Computed values

We ran r2SCAN on a (311) slab of DyMgCu4 in F-43m and found that its r2SCAN energy change on adsorption of CH4 without dissociation is -0.20 eV.

When a (11-216) slab of SrO (strontium oxide) in P6_3/mmc is calculated with r2SCAN, the r2SCAN energy change on adsorption of CH4 without dissociation is -0.20 eV.

We ran r2SCAN on a (110) slab of Na2ScRhSi4O12 in P2/c and found that its r2SCAN energy change on adsorption of CH4 without dissociation is -0.41 eV.

When a (021) slab of CeNiIn2 in Cmcm is calculated with r2SCAN, the r2SCAN energy change on adsorption of CH4 without dissociation is -0.23 eV.